Calculated properties

Formula, Space group, Case, Functional, Remark, Result
pristine m-HfO2(-111) surface, -, "band of the Mo-O stretch of O bonded to Hf and Mo (the lower in wavenumber of 2 such; one mode per cell) at the reacting site after the step MoO2Cl2 → MoO2Cl* + Cl*, in-plane cell area of 1.3 nm²", DFT (PBEsol), "not checked against measurements; the product may have lower forms; rough, from few k-points", "IIR per cell (in-plane, x + y) 450 km/mol"
Hf in place of one Rh atom 4.3 Å below the Rh(111) surface, -, -, r2SCAN+rVV10 on rescaled rev-vdW-DF2 geometries, the same calculation in rev-vdW-DF2 missed its lab check on pure metals; the slab may have a lower magnetic state, Hf-for-Rh substitution energy vs. solid hafnium and rhodium -2.57 eV
amorphous In-Ga-Zn oxide (In:Ga:Zn = 10:1:1), -, "Zn atom (bonded to 4 O; 3.53 Å from the defect) at interstitial H (charge -1; as H on metal; nearest metals In at 1.9 Å, In at 1.9 Å, In at 2.4 Å, Zn at 2.7 Å and In at 3.0 Å)", r2SCAN meta-GGA, "such values missed their lab check; a learned potential made the glass; usually not the lowest form at this charge; the sign means little, as η is near 1", ⁶⁷Zn NQCC (C_Q) 22.0 MHz; electric field gradient asymmetry parameter 0.93
the reaction CH3* → CH2* + H* on Mo/N-terminated β-Mo2N(001), -, -, r2SCAN+rVV10//rev-vdW-DF2, not checked against measurements, reaction energy with each species adsorbed separately -0.15 eV
fcc barium, -, r2SCAN lattice parameters and atomic positions, r2SCAN + Boltzmann transport with a constant mean free path, this method missed its lab check; the lattice has imaginary phonons at 295 K in one or more functionals, apparent charge-carrier density from the modulus of the mean Hall constant at 295 K 0.229 ×10²² cm⁻³; Hall mobility at 295 K divided by the mean free path in nm 7.16 cm2/V·s
gaseous SnF2Cl, -, name: chlorodifluorotin, ωB97M-V without VV10//ωB97X-D3(BJ), -, μ 2.85 D
Si-terminated tetragonal MoSi2(112) with one Mo atom 5.0 Å below the surface replaced by Ge, -, -, r2SCAN+rVV10 on rescaled rev-vdW-DF2 geometries, the same calculation in rev-vdW-DF2 missed its lab check on pure metals, Ge-for-Mo substitution energy vs. solid germanium and molybdenum 5.06 eV
gas-phase dissociation ZrCl3(acac)⁻ → ZrCl3 + acac⁻, -, acac: acetylacetonato, ωB97M-V//ωB97X-D3(BJ), not checked against measurements, reaction energy for dissociation at 0 K 4.12 eV
indium gallium zinc oxide (ZnInGaO4), R3m, "vacancy on the Ga sublattice, ordered host, 1×10²⁰ defects per cm³ in charge state -3, at 300 K, within the RTA, excluding free-carrier scattering", PBEsol (partly with r2SCAN force constants) + T-matrix and Boltzmann transport, "the same calculation in r2SCAN missed its lab check on dopants that give free carriers; the defect's scattering is probably a little low; the real, disordered material conducts heat much less well; a lower structure may have been missed; this charge state may not be the stable one", phonon frequency at 50% cumulative lattice thermal conductivity 1.3 THz; phonon mean free path at 50% cumulative thermal conductivity 230 nm
the reaction Ni(PF3)4(g) + 3/2 AlH(CH3)2(g) → NiAl(s) + 1/2 Al(CH3)3(g) + 4 PF3(g) + 3/2 CH4(g), -, -, CCSD(T) with measured sublimation enthalpies and rev-vdW-DF2's formation energy of the solid, -, enthalpy of reaction at 298 K -0.98 eV
amorphous In-Ga-Zn oxide (In:Ga:Zn = 1:3:2), -, "O atom (bonded to 3 In and 1 Ga; 3.23 Å from the defect) at interstitial H (charge +1; as a hydroxyl; nearest metals Zn at 2.4 Å, In at 2.5 Å, In at 2.8 Å, Ga at 2.9 Å and Zn at 2.9 Å)", HSE06 on r2SCAN geometries, such values missed their lab check; a learned potential made the glass, ¹⁷O quadrupolar coupling constant C_Q -2.72 MHz
C, Fd-3m, "Al on C's site, charge +1, spin 1, about C3v symmetry, nucleus: Al with 4 C at 1.76 to 1.81 Å, part of the defect, 1.81 Å from the atom with the most spin", HSE06 hybrid DFT, probably depends on the cell's size, ²⁷Al nuclear quadrupole coupling constant (NQCC) -19.4 MHz; asymmetry parameter η 0.00; Voronoi atomic spin population ρ 0.113 electrons; s-orbital spin population in the atom's PAW sphere -0.007 electrons; atomic p spin population ρp (PAW sphere) 0.108 electrons; d contribution to the site's PAW-sphere spin magnetisation 0.046 electrons
gaseous Hf(NEtMe)4, -, name: tetrakis(ethylmethylamido)hafnium (TEMAH), ωB97M-V//ωB97X-D3(BJ), not checked against measurements, IE_v 7.40 eV; adiabatic ionization energy (AIE) 6.86 eV
aqueous cleavage of the Si-O bond of SiF3-OAs(OH)2 (a cluster model of arsenic-doped oxide) by water, -, "associative mechanism, in pure water, 3 extra water molecules treated explicitly", ωB97M-V/C-PCM//B3LYP-D4, this method missed its lab check, "overall free-energy barrier ΔG‡ (25 °C, largest climb from the reactants or any earlier minimum) 28.8 kJ/mol; log10 of the per-bond transition state theory rate in s⁻¹ at 25 °C in pure H2O 7.8"
aluminum nitride (AlN), -, "Li at the Al position complexed with O at the N position, most favourable atomic arrangement for each defect charge", HSE06 hybrid DFT, not checked against measurements, "minimum principal component of the elastic dipole tensor, charge state -1, Fermi level at the valence band maximum (positive for expansion) -5.3 eV; median eigenvalue of Pij for q = -1 and EF = Ev (positive = lattice expansion) 5.7 eV; highest principal component of the elastic dipole tensor, P_max (charge state -1, Fermi level at the valence band maximum, positive for expansion of the host) 7.1 eV"
CuAl, C2/m, "Ni at the Al position, Al site, Wyckoff position 4i, nearest neighbor Cu at 2.43 Å, β = 125°", RPBE + defect scattering theory, not checked against measurements, orientationally averaged specific residual resistivity (dilute limit) 6.50 μΩ cm per at.%
polar o-Hf0.5Zr0.5O2 with 3.12% of the cations replaced by Mg and 1.56% of the O sites left vacant as compensation, -, "(111) film, equibiaxial strain -2%, one SQS realization, cell contents Zr16Hf15MgO63", r2SCAN+rVV10, -, mean Bader charge on Mg atoms 1.77 e; mean Bader charge on Hf atoms 2.72 e; mean Bader charge on Zr atoms 2.68 e; mean Bader charge on O atoms -1.36 e
"CH2CHCHCCH2* on NiSi(010) (Ni/Si termination, cell with b < a < c)", -, -, r2SCAN+rVV10//rev-vdW-DF2, the same calculation in rev-vdW-DF2 missed its lab check, energy of adsorption (negative = exothermic) -3.94 eV; formation energy referenced to gas-phase CH4 and H2 4.07 eV
h-BN, P63/mmc, "interstitial H, at the measured lattice, charge +1, C3v symmetry", DFT (PBEsol), -, hydrogen–nitrogen bond distance in the defect center 1.058 Å; d(H···N) from the defect H to the closest acceptor it faces 2.462 Å
WF6 on a-SiO2 with 4.1 F per nm², -, 0.69 intact molecules per nm², r2SCAN+rVV10, "one small patch, and a learned potential made the glass; the surface is metastable, as it has a lower form", "distortion energy of the surface on adsorption 0.00 eV; energy cost of distorting the adsorbate from its free geometry to its adsorbed geometry 0.00 eV; interaction energy (E_int) of the distorted fragments, adsorbate and surface -0.51 eV; dispersion component of the adsorption energy from the nonlocal correlation functional -0.33 eV"
α-Al2O3, R-3c, "Ir on Al's site, net spin 0 μB at charge 0 and 1 μB at charge -1", HISS + one-dimensional multiphonon theory with HSE06 coupling, "from an extrapolated curve; such values missed their lab check badly, and real capture can be far faster", σn(T = 300 K) for direct multiphonon capture of an electron at a defect of charge 0 3.1e-15 cm²
"threefold-coordinated Si atom (neighbors Ge, O and Si) with H added near the interface of HfO2/SiO2 on Si0.5Ge0.5(001) biaxially strained to match Si", -, "d = 0.4 Å from interface 4 into Si0.5Ge0.5, lower Si0.5Ge0.5(001)/SiO2 interface", HSE06 hybrid DFT, one site in one model; shallow levels aren't counted; a lower structure may be missing, sole stable charge state within the Si0.5Ge0.5 band gap 0.00 e
2H-MoS2, P63/mmc, Fe on Mo's site, DD-RSH-CAM, this method missed its lab check, most positive stable charge 0.00 e; lowest value of q among the stable charge states -2 e
L12 NbRh3, -, "J ∥ [001] on (110), single crystal, Fuchs-Sondheimer-type diffuse surfaces with p = 0", r2SCAN + a Boltzmann size-effect model, not checked against measurements; its bulk resistivity comes from a calculation that missed its lab check, 295 K resistivity of a 5 nm-thick film 16.5 μΩ-cm; 295 K resistivity of a 10 nm-thick film 12.8 μΩ-cm; 295 K resistivity of a 20 nm-thick film 10.7 μΩ-cm
solid C14H42Si7 (SMILES C[Si](C)(C)[Si]1([Si](C)(C)C)[Si](C)(C)[Si](C)(C)[Si](C)(C)[Si]1(C)C), -, "molecular crystal, space group C2, 2 formula units per primitive cell", PBE0-D4//rev-vdW-DF2, the same calculation in rev-vdW-DF2 missed its lab check on differences between like compounds, static sublimation energy without vibrational contributions 102.2 kJ/mol; sublimation enthalpy at 298 K from the static energy with a −2RT correction 97.3 kJ/mol; ΔE_disp (D4 part of the static sublimation energy) 125.6 kJ/mol
gas-phase bond fission of AsOBr3 yielding AsOBr2 + Br, -, -, B2GP-PLYP-D3(BJ)//ωB97X-D3(BJ), not checked against measurements, bond cleavage energy at 0 K 2.33 eV
W(C2H4)(CO)3 + CO dissociation channel of the isolated W(C2H4)(CO)4 molecule, -, -, B2GP-PLYP-D3(BJ)//ωB97X-D3(BJ), not checked against measurements, bond cleavage energy at 0 K 2.01 eV
amorphous Si3N4 with 4.3 NH2 and 4.3 NH per nm², -, "reaction N-H* + HfCp(OMe)3 → N-Hf(C5H5)(OMe)2* + MeOH (HfCp(OMe)3 = (cyclopentadienyl)trimethoxohafnium) at a full inhibitor layer of acetic acid (bound by AcOH + NH2* → C2H3O2* + NH3; 4.3 per nm²), less one molecule per cell,, 1.16 nm² cell, gas at 10 Pa", transition-state theory on r2SCAN+rVV10, not checked against measurements; its edge-sharing tetrahedra may be unusually reactive; one patch of a glass that a learned potential made; the slab has a lower form; with estimated vibrations, "log10 of net reaction events per site per second at 150 °C, disregarding competing reactions -4.8; log10 of net reaction events per site per second at 250 °C, disregarding competing reactions -5.2; log10 of net reaction events per site per second at 350 °C, disregarding competing reactions -5.4"
the aqueous cleavage of the Si-H bond of SiHF2-H by OH⁻, -, "3 further explicit waters, etchant at 1 mol/L, associative path", r2SCAN-D4/SMD//B3LYP-D4, "this method missed its lab check; another path, with a much lower barrier, may be taken instead", "overall free-energy barrier ΔG‡ (25 °C, largest climb from the reactants or any earlier minimum) 63.2 kJ/mol; log10 of the pseudo-first-order Eyring rate constant per bond in s⁻¹ at 25 °C and 1 mol/L etchant 1.7"
silicon (Si), -, "B substitutional complexed with an In substitutional, spin magnetic moments of 1 and 0 μB in charge states -1 and -2, respectively", r2SCAN meta-GGA, the pair isn't bound at some charges; such values missed their lab check, emission bandwidth at 0 K for electron capture by a center of charge -1 0.14 eV; emission linewidth at 0 K for hole capture by the -2 charge state 0.07 eV
ruthenium monosilicide (RuSi), Pm-3m, "H diffusing interstitially, at the top of the highest barrier on the 3D diffusion pathway, 3 Ru and 2 Si neighboring H", r2SCAN meta-GGA, -, vibrational quantum of H for the lower of two modes orthogonal to the reaction coordinate (rigid host) 151 meV; energy ħω of the higher of the two H modes transverse to the diffusion path (frozen lattice) 179 meV
Cu2O(100) slab with 5.6 bridge-bonded OH per nm² (native Cu oxide model), -, "reaction O-H* + TiCl4 → O-TiCl3* + HCl, A = 1.43 nm² per cell", r2SCAN+rVV10, -, Bader net atomic charge of the reacting O at the saddle point -1.21 e; Bader net atomic charge of the reacting H at the saddle point 0.58 e; Bader net atomic charge of the reacting Ti at the saddle point 2.05 e; Bader net atomic charge of the reacting Cl at the saddle point -0.70 e